Computed values

Compound & Space group & Case & Method & Remark & Effective mass of electrons [m0] \\
\hline
U2S3OCl4 & R3m & - & r2SCAN+D3(BJ) & doubtful & 5.24 \\
BaSr3O3 & R3m & - & N12 & - & 0.32 \\
Pb4CdS3Se2 & R3m & - & DFT (r2SCAN) & doubtful & 0.18 \\
Sc4Te5Se & C2 & - & OFR2 & doubtful & 0.90 \\
Sn2Pt2SSe7 & Cm & sheet, 2 layers & rVV10 & doubtful & 0.78 \\
CsZnCdBO3Cl2 & R3 & - & DFT (PBEsol) & - & 0.52 \\
Ge2SSe & P21/c & - & hybrid DFT (HSE06) & - & 0.25 \\
CsK3Na4Se2Te2 & I4mm & - & rev-vdW-DF2 & - & 0.23 \\